First-principles data

With r2SCAN meta-GGA, we obtain for GaAl4BP6 in Cm an enthalpy of formation of -0.54 eV atom⁻¹. With r2SCAN meta-GGA, we obtain for LaAlSi2 in P-3m1 an enthalpy of formation of -0.56 eV atom⁻¹. With GGA-PBEsol, we obtain for Nb5VIrAu in Pmm2 an enthalpy of formation of -0.26 eV atom⁻¹. Calculations on CsCaAt3 in Cmcm with AM05 (remark: doubtful: it includes the strain energy of another functional's geometry) yield an enthalpy of formation of -1.57 eV atom⁻¹. Calculations on Y8Au4MgInGa2 in P2/m with r2SCAN meta-GGA (remark: doubtful: it includes the strain energy of another functional's geometry) yield an enthalpy of formation of -0.72 eV atom⁻¹. Calculations on NiSbTe in P213 with r2SCAN+rVV10 yield an enthalpy of formation of -0.22 eV atom⁻¹. With GGA-PBEsol, we obtain for PtAg2Cu3 in R3m an enthalpy of formation of 0.05 eV atom⁻¹. With vdW-DF2, we obtain for Ti3Ru2Au in P4/mmm (remark: doubtful: it includes the strain energy of another functional's geometry) an enthalpy of formation of -0.53 eV atom⁻¹. Calculations on Na2AuSn3 in P6_3/mmc with DFT-LDA (remark: doubtful: it includes the strain energy of another functional's geometry) yield an enthalpy of formation of -0.29 eV atom⁻¹. With HSE06 hybrid DFT, we obtain for CsRb2Ag3P2 in R-3m an enthalpy of formation of -0.36 eV atom⁻¹. With r2SCAN meta-GGA, we obtain for Hf3Zr2CN4 in I4mm an enthalpy of formation of -1.76 eV atom⁻¹. Calculations on Nb4Ag3 in P6/mmm with PET-OMat-S (machine-learned potential) yield an enthalpy of formation of 0.34 eV atom⁻¹.